Calculated properties

r2SCAN+rVV10 run on ScTeS (Cmcm) finished: dip position in the reflection spectrum = 750 nm, dip reflectance = 28 %